[r2SCAN+SOC] orthorhombic Ir-In compound IrIn3 (Pnma), (110) surface plane, d_slab = 11.1 Å (remark: doubtful: it includes the strain energy of another functional's geometry): surface energy = 0.89 J/m2
[GGA-PBEsol] orthorhombic Ga8PAs7 (Pmm2), neutral vacant Ga site (VGa) (site 5 of 5), 32-atom supercell, referenced to the pure elements: defect formation energy = 3.47 eV
[r²SCAN] wurtzite BeO (P63mc), Si-for-O substitution (SiO), sublattice concentration 1/24: net spin moment of the cell = 1.999 μB, largest spin moment on one atom = 0.535 μB
[MACE-MPA-0 (machine-learned potential)] rhombohedral AlGa4P3As2 (R3m) (remark: without LO-TO splitting): top optical phonon = 402 cm-1
[r²SCAN] monoclinic Sr2GeNAs (P21/m): volume = 23.7 Å³/atom
[GGA-PBEsol] orthorhombic indium gallium aluminum phosphide (InGaAl3P5) (Imm2): energy of formation = -0.46 eV/atom
[r²SCAN] Fe3Ni (R-3m): net moment = 2.27 μB/atom
[r2SCAN+SOC] tetragonal Sr-Au-Zn-Ga compound SrAu2ZnGa (I-4m2), neutral Ga antisite on the Au site (GaAu), 25-atom simulation cell: density of states within about 0.4 eV of the Fermi level = 0.422 states/eV per atom
[HSE12s+SOC] monoclinic Al2GaP2Sb (Cm), (010) surface plane, d_slab = 6.0 Å: calculated band gap = 0.86 eV
[r2SCAN+D3(BJ)] Hf2TaSnS8 (P3m1), Ti substituting for Hf (site 2 of 2), 1 in 8: substitution energy = 0.98 eV
[HSE] ZnYPS, Se-for-S substitution (SeS) in a sheet, sublattice concentration 1/8 (remark: doubtful): electron affinity = 4.86 eV
[r²SCAN] trigonal lithium thallium gallium fluoride (LiTl2GaF6) (P-3m1): lattice constant a = 5.894 Å, lattice constant c = 5.018 Å
[HSE] Zr6MoAg (C2/m), (100) surface, 4.7 Å film: calculated band gap = 0.00 eV
[r2SCAN+D3(BJ)] In5AlPSb5 (P1), neutral O interstitial, 36-atom cell: calculated widest gap near the Fermi level = 0.384 eV, calculated gap between filled and empty levels = 0.384 eV
[r2SCAN+D4] tetragonal Mg2SeTe (I-42d), (110) surface plane, d_slab = 13.1 Å: ionization energy = 6.20 eV
[GGA-PBEsol] tetragonal Ag2AuSiSe4 (I-42m), (100) surface plane, d_slab = 11.5 Å: electron affinity = 5.67 eV